Computed values

Formula & Symmetry & System & Theory & Remark & Work function [eV] \\
\hline
CrBiS₂Br₂ & Pmm2 & atomically thin sheet, layer count 1 & rev-vdW-DF2 & doubtful & 6.1 \\
tungsten & - & thin film exposing the (001) face, t ≈ 14 Å, outermost W atoms replaced with Mo & DFT (PBEsol) & - & 4.0 \\